When interstitial F next to interstitial H in monoclinic ZrO2 (P21/c) (charge +1, spin 1/2, about C1 symmetry, nucleus: Zr with 7 O at 2.06 to 2.27 Å, 3.06 Å from the atom with the most spin) is calculated with DD-PBE0 on HSE06 geometries (remark: the isotropic part lacks core polarization), the axial ⁹¹Zr hyperfine coupling b (A∥ = a + 2b) is -0.12 MHz.